Calculations on a sheet of MnCr2O8 (P-3) (1 layer) with r2SCAN+rVV10 yield an electron band mass of 2.44 m_e. With LDA, we obtain for Pb4O2SBr2 (C2/m, no. 12) an electron band mass of 0.28 m_e. Calculations on HfSn3S5Se3 (Pm, no. 6) with SCAN+rVV10 yield an electron band mass of 0.48 m_e. Calculations on YAsS4 (P-1, no. 2) with rev-vdW-DF2 yield an electron band mass of 0.71 m_e. With r2SCAN, we obtain for a nanosheet of SnGeSe2 (P2_1/c, no. 14) (N = 2 layers) an electron band mass of 0.26 m_e. With vdW-DF3-opt1, we obtain for Cs4BeAs2 (R-3m, no. 166) an electron band mass of 0.29 m_e. With r2SCAN, we obtain for AgAu3Hg2O8 (P-1) an electron band mass of 1.35 m_e. Calculations on Cu2SiS3 (Cmc2_1, no. 36) with PBEsol yield an electron band mass of 0.54 m_e. With r2SCAN+D3(BJ), we obtain for a nanosheet of indium sulfide (Cmc2_1, no. 36) (layer number N = 1) an electron band mass of 0.32 m_e. Calculations on Rb2OsO4 (I-42m, no. 121) with PBEsol yield an electron band mass of 2.94 m_e. Calculations on HgGaTeI (P3m1, no. 156) with HSE06+D3 yield an electron band mass of 0.14 m_e. With LDA, we obtain for CsAgS3 (C2/c, no. 15) an electron band mass of 0.32 m_e. With PBEsol, we obtain for MgCdZn2Si2O8 (Pm, no. 6) an electron band mass of 0.31 m_e. Calculations on Ca6MoWO12 (R-3, no. 148) with r2SCAN (remark: doubtful) yield an electron band mass of 4.35 m_e. With PBEsol, we obtain for BaSrCrO4 (P21/m) an electron band mass of 1.47 m_e. Calculations on BiSb5Se4S2Te3 (P1, no. 1) with r2SCAN yield an electron band mass of 0.16 m_e. Calculations on Li2Al2Se3S (C2, no. 5) with PBEsol yield an electron band mass of 0.41 m_e. With HSE06, we obtain for Mg2Cd2Te3S (Cm) an electron band mass of 0.18 m_e. Calculations on MgZn3S2Te2 (Pm, no. 6) with PBEsol+D3(BJ) yield an electron band mass of 0.13 m_e. With r2SCAN+D3(BJ), we obtain for a nanosheet of Hf3Zr2S5Se5 (Cm, no. 8) (N = 2 layers) (remark: doubtful) an electron band mass of 0.43 m_e. With revTPSS, we obtain for a sheet of PoHgSe2 (C2/m) (4 layers) an electron band mass of 0.29 m_e. With rVV10, we obtain for a nanosheet of SrPb2O2Cl2 (C2/m, no. 12) (N = 3 layers) an electron band mass of 0.53 m_e. Calculations on RbSc5Te8 (C2/m, no. 12) with SOGGA (remark: doubtful: the gap is so narrow that the bands may be inverted) yield an electron band mass of 0.50 m_e. With TASK, we obtain for sodium antimony disulfide (C2/m, no. 12) (remark: doubtful) an electron band mass of 0.31 m_e.